{"formula": "film of LaSF(001) [P4/nmm] on ZnTe(100) [F-43m]", "xc": "r2SCAN+rVV10 with HSE06 band edges", "band offset VBM(LaSF) − VBM(ZnTe) [eV]": -2.22, "band offset CBM(LaSF) − CBM(ZnTe) [eV]": -1.91}
{"formula": "film of As2Te3(100) [C2/m] on Rb2HgO2(001) [I4/mmm]", "xc": "r2SCAN+rVV10 with HSE06 band edges", "band offset VBM(As2Te3) − VBM(Rb2HgO2) [eV]": 0.14, "band offset CBM(As2Te3) − CBM(Rb2HgO2) [eV]": -2.59}
{"formula": "R-3m RbLaSe2(10-14) on P-4m2 InGaP2(112) [zincblende (110)]", "xc": "r2SCAN+rVV10 with HSE06 band edges", "band offset VBM(RbLaSe2) − VBM(InGaP2) [eV]": -0.99, "band offset CBM(RbLaSe2) − CBM(InGaP2) [eV]": 0.10}
{"formula": "film of BaTiO3(11-20) [R3m] on PbTiO3(100) [P4mm]", "xc": "r2SCAN+rVV10 with HSE06 band edges", "band offset VBM(BaTiO3) − VBM(PbTiO3) [eV]": -0.82, "band offset CBM(BaTiO3) − CBM(PbTiO3) [eV]": -0.01}